We ran DFT (r2SCAN) on a Zn atom (bonded to 4 O; 3.16 Å from the defect) at an O vacancy (charge +2; the missing O was bonded to 1 Ga and 2 Zn; nearest metals Zn at 2.1 Å, Zn at 2.3 Å, Ga at 2.9 Å, Zn at 3.1 Å and Zn at 3.2 Å) in amorphous In-Ga-Zn oxide (In:Ga:Zn = 1:1:4) (remark: such values missed their lab check; a learned potential made the glass; the sign means little, as η is near 1) and found that its C_Q(⁶⁷Zn) is 14.1 MHz and its η (EFG) is 0.95.

When a Zn atom (bonded to 4 O; 3.27 Å from the defect) at interstitial H (charge -1; as a hydroxyl; nearest metals Ga at 2.4 Å, Ga at 2.4 Å, In at 3.0 Å, In at 3.0 Å and Zn at 3.3 Å) in a-InGaZnO (In:Ga:Zn = 3:1:1) is calculated with HSE06 on r2SCAN geometries (remark: such values missed their lab check; a learned potential made the glass; metals trap two of the electrons, and in HSE06 such forms are almost never as stable as charge +1; includes a lasting rearrangement of the glass), the C_Q(⁶⁷Zn) is -8.3 MHz.

We ran LAK on r2SCAN geometries on a Zn atom (bonded to 3 O at 1.83 to 1.94 Å) in a-InGaZnO (In:Ga:Zn = 2:3:1) (quenched structure 6, no defects) (remark: such values missed their lab check; a learned potential made the glass) and found that its C_Q(⁶⁷Zn) is 58.1 MHz.

We ran HSE06 on r2SCAN geometries on a Zn atom (bonded to 4 O; 2.08 Å from the defect) at an O vacancy (charge 0; the missing O was bonded to 2 In and 1 Zn; nearest metals In at 1.5 Å, In at 1.9 Å, Zn at 2.1 Å, Zn at 3.6 Å and In at 3.6 Å) in amorphous In-Zn oxide (In:Zn = 2:1) (remark: such values missed their lab check; a learned potential made the glass; includes a lasting rearrangement of the glass) and found that its C_Q(⁶⁷Zn) is -21.4 MHz.

When a Zn atom (neighbours O at 1.90, 2.00 and 2.04 Å; H at 1.66 Å; nearest metal Ga at 2.80 Å; 1.66 Å from the defect) at an O vacancy with one H 3.5 Å away (charge -1; as H on metal; the missing O was bonded to 1 In and 3 Zn; the metals nearest to the vacant site are In at 1.6 Å, In at 1.8 Å, Zn at 2.0 Å, Zn at 3.6 Å and In at 3.9 Å) in a-InGaZnO4 (cooling rate 270 K/ps) is calculated with HSE06 on r2SCAN geometries (remark: such values missed their lab check; a learned potential made the glass; metals trap two of the electrons, and in HSE06 such forms are almost never as stable as charge +1; includes a lasting rearrangement of the glass), the C_Q(⁶⁷Zn) is -22.1 MHz and the η (EFG) is 0.43.

When a Zn atom (bonded to 3 O; to 4 O without the defect; 2.51 Å from the defect) at an O vacancy (charge 0; the missing O was bonded to 1 In, 1 Ga and 2 Zn; nearest metals Ga at 1.7 Å, Zn at 2.0 Å, In at 2.4 Å, Zn at 2.5 Å and Ga at 3.2 Å) in a-InGaZnO (In:Ga:Zn = 3:2:1) is calculated with HSE06 on r2SCAN geometries (remark: such values missed their lab check; a learned potential made the glass), the C_Q(⁶⁷Zn) is 52.9 MHz.

When a Zn atom (bonded to 4 O at 1.94 to 2.02 Å) in Ga-Zn-O in the amorphous phase (Ga:Zn at. ratio 1:2) (quenched structure 3, no defects) is calculated with r2SCAN with semicore states (remark: such values missed their lab check; a learned potential made the glass; the sign means little, as η is near 1), the C_Q(⁶⁷Zn) is -20.3 MHz.

When a Zn atom (bonded to 4 O; 3.50 Å from the defect) at interstitial H (charge +1; as a hydroxyl; nearest metals Ga at 2.5 Å, Zn at 2.6 Å, Zn at 2.9 Å, Zn at 2.9 Å and Zn at 3.0 Å) in Ga-Zn-O in the amorphous phase (Ga:Zn at. ratio 1:5) is calculated with HSE06 on r2SCAN geometries (remark: such values missed their lab check; a learned potential made the glass), the C_Q(⁶⁷Zn) is -13.7 MHz.

When a Zn atom (bonded to 3 O and 1 H; to 5 O without the defect; 1.73 Å from the defect) at an O vacancy holding one H (charge -1; as H on metal; the missing O was bonded to 4 Zn; nearest metals Zn at 1.7 Å, Zn at 1.7 Å, Zn at 1.9 Å, Zn at 2.3 Å and Zn at 3.2 Å) in In-Zn-O in the amorphous phase (In:Zn at. ratio 1:2) is calculated with LAK on r2SCAN geometries (remark: such values missed their lab check; a learned potential made the glass; it may ionize in a larger cell; metals trap two of the electrons, and in HSE06 such forms are almost never as stable as charge +1; the sign means little, as η is near 1), the C_Q(⁶⁷Zn) is 16.4 MHz.

We ran LAK on r2SCAN geometries on a Zn atom (bonded to 4 O; to 5 O without the defect; 2.51 Å from the defect) at interstitial H (charge -1; as H on metal; nearest metals In at 1.9 Å, In at 2.0 Å, Zn at 2.5 Å, In at 3.0 Å and In at 3.6 Å) in a-InGaZnO (In:Ga:Zn = 10:1:1) (remark: such values missed their lab check; a learned potential made the glass; usually not the lowest form at this charge) and found that its C_Q(⁶⁷Zn) is -23.2 MHz.

When a Zn atom (bonded to 4 O; 3.65 Å from the defect) at interstitial H (charge -1; as H on metal; nearest metals Zn at 1.6 Å, Zn at 1.8 Å, Ga at 2.9 Å, Zn at 3.2 Å and Zn at 3.3 Å) in Ga-Zn-O in the amorphous phase (Ga:Zn at. ratio 1:1) is calculated with DFT (r2SCAN) (remark: such values missed their lab check; a learned potential made the glass; usually not the lowest form at this charge), the C_Q(⁶⁷Zn) is 20.3 MHz and the η (EFG) is 0.33.

We ran DFT (r2SCAN) on a Zn atom (bonded to 5 O; 2.84 Å from the defect) at interstitial H (charge -1; as a hydroxyl; nearest metals Ga at 2.4 Å, Zn at 2.5 Å, In at 2.6 Å, Zn at 2.8 Å and Zn at 2.8 Å) in amorphous In-Ga-Zn oxide (In:Ga:Zn = 1:3:2) (remark: such values missed their lab check; a learned potential made the glass; metals trap two of the electrons, and in HSE06 such forms are almost never as stable as charge +1) and found that its C_Q(⁶⁷Zn) is -20.5 MHz and its η (EFG) is 0.66.

When a Zn atom (bonded to 4 O; 3.41 Å from the defect) at an O vacancy (charge +2; the missing O was bonded to 1 In and 3 Zn; nearest metals Zn at 2.4 Å, Zn at 2.5 Å, Zn at 2.7 Å, Zn at 3.1 Å and In at 3.1 Å) in In-Zn-O in the amorphous phase (In:Zn at. ratio 1:5) is calculated with LAK on r2SCAN geometries (remark: such values missed their lab check; a learned potential made the glass; includes a lasting rearrangement of the glass), the C_Q(⁶⁷Zn) is 16.0 MHz.

When a Zn atom (bonded to 4 O at 1.89 to 1.98 Å) in Ga-Zn-O in the amorphous phase (Ga:Zn at. ratio 2:1) (quenched structure 6, no defects) is calculated with r2SCAN with semicore states (remark: such values missed their lab check; a learned potential made the glass), the C_Q(⁶⁷Zn) is 20.4 MHz.

We ran r2SCAN with semicore states on a Zn atom (bonded to 4 O at 1.84 to 2.05 Å) in a-InGaZnO (In:Ga:Zn = 4:1:1) (quenched structure 6, no defects) (remark: such values missed their lab check; a learned potential made the glass) and found that its C_Q(⁶⁷Zn) is -29.6 MHz.

When a Zn atom (bonded to 4 O; 2.29 Å from the defect) at an O vacancy (charge +2; the missing O was bonded to 1 In and 2 Zn; nearest metals In at 2.2 Å, Zn at 2.3 Å, Zn at 2.5 Å, In at 3.2 Å and In at 3.7 Å) in amorphous In-Zn oxide (In:Zn = 5:1) is calculated with LAK on r2SCAN geometries (remark: such values missed their lab check; a learned potential made the glass), the C_Q(⁶⁷Zn) is 39.9 MHz.

We ran DFT (r2SCAN) on a Zn atom (bonded to 3 O and 1 H; to 4 O without the defect; 1.67 Å from the defect) at an O vacancy holding one H (charge -1; as H on metal; the missing O was bonded to 1 In, 1 Ga and 1 Zn; nearest metals Zn at 1.7 Å, Ga at 1.9 Å, In at 2.6 Å, Ga at 3.0 Å and Ga at 3.4 Å) in a-InGaZnO (In:Ga:Zn = 1:2:1) (remark: such values missed their lab check; a learned potential made the glass; it may ionize in a larger cell; metals trap two of the electrons, and in HSE06 such forms are almost never as stable as charge +1) and found that its C_Q(⁶⁷Zn) is -10.3 MHz and its η (EFG) is 0.36.

We ran LAK on r2SCAN geometries on a Zn atom (bonded to 4 O at 1.91 to 2.08 Å) in a-InGaZnO (In:Ga:Zn = 2:1:2) (quenched structure 6, no defects) (remark: such values missed their lab check; a learned potential made the glass) and found that its C_Q(⁶⁷Zn) is 18.8 MHz.

We ran HSE06 on r2SCAN geometries on a Zn atom (bonded to 5 O; 3.50 Å from the defect) at interstitial H (charge -1; as a hydroxyl; nearest metals Zn at 2.3 Å, Zn at 2.3 Å, Zn at 2.6 Å, Zn at 2.7 Å and In at 2.8 Å) in a-InGaZnO (In:Ga:Zn = 1:3:6) (remark: such values missed their lab check; a learned potential made the glass; metals trap two of the electrons, and in HSE06 such forms are almost never as stable as charge +1; the sign means little, as η is near 1) and found that its C_Q(⁶⁷Zn) is -5.4 MHz.

We ran LAK on r2SCAN geometries on a Zn atom (bonded to 4 O; 3.45 Å from the defect) at an O vacancy holding one H (charge +1; as H on metal; the missing O was bonded to 3 In; nearest metals In at 2.1 Å, In at 2.3 Å, In at 2.5 Å, Zn at 3.4 Å and In at 3.5 Å) in amorphous In-Ga-Zn oxide (In:Ga:Zn = 5:1:6) (remark: such values missed their lab check; a learned potential made the glass) and found that its C_Q(⁶⁷Zn) is 19.2 MHz.

When a Zn atom (bonded to 4 O at 1.92 to 2.06 Å) in a-InGaZnO (In:Ga:Zn = 2:1:3) (quenched structure 3, no defects) is calculated with LAK on r2SCAN geometries (remark: such values missed their lab check; a learned potential made the glass), the C_Q(⁶⁷Zn) is 12.8 MHz.

When a Zn atom (bonded to 5 O; 3.56 Å from the defect) at an O vacancy with one H 4.2 Å away (charge +1; as H on metal; the missing O was bonded to 3 In and 1 Zn; the metals nearest to the vacant site are In at 2.0 Å, In at 2.3 Å, In at 2.5 Å, Zn at 2.6 Å and Zn at 2.6 Å) in amorphous In-Zn oxide (In:Zn = 1:1) is calculated with LAK on r2SCAN geometries (remark: such values missed their lab check; a learned potential made the glass; the sign means little, as η is near 1), the C_Q(⁶⁷Zn) is -11.0 MHz.

When a Zn atom (bonded to 4 O; 3.42 Å from the defect) at an O vacancy (charge 0; the missing O was bonded to 1 In and 3 Zn; nearest metals Zn at 1.8 Å, Zn at 1.9 Å, In at 2.2 Å, Zn at 2.8 Å and Zn at 3.4 Å) in In-Zn-O in the amorphous phase (In:Zn at. ratio 1:3) is calculated with HSE06 on r2SCAN geometries (remark: such values missed their lab check; a learned potential made the glass), the C_Q(⁶⁷Zn) is 16.3 MHz.

We ran DFT (r2SCAN) on a Zn atom (bonded to 5 O; 3.28 Å from the defect) at an O vacancy (charge +2; the missing O was bonded to 2 In and 1 Zn; nearest metals Zn at 2.2 Å, In at 2.6 Å, In at 2.6 Å, Zn at 2.9 Å and In at 3.1 Å) in a-InGaZnO (In:Ga:Zn = 3:1:2) (remark: such values missed their lab check; a learned potential made the glass) and found that its C_Q(⁶⁷Zn) is 12.0 MHz and its η (EFG) is 0.45.